Computed values

r2SCAN+rVV10 run on Si(111) surface with all other sites capped by H, gain peak (mostly the Si-H stretch of SiH bonded to two Cl and Si) in the infrared difference spectrum (after less before, reacting groups only, field normal to the surface, 20 cm-1 line width) of the step SiH2Cl2(g) → SiHCl2* + H* (at two neighbouring top atoms (bare Si and bare Si)), cell area 1.2 nm² (remark: the product may have lower forms) finished: harmonic wavenumber = 2221 cm-1
HSE06 at r2SCAN's lattice run on quartz (SiO2) (P3221, No. 154), B_{Si}-Li_{i} complex, charge 0, C1 but nearly C2 symmetry, local vibrational mode: the 2nd highest of 4, mostly of atoms other than the defect's B, in a phonon gap (remark: its lab check passed, but had no case like this) finished: harmonic wavenumber = 976 cm-1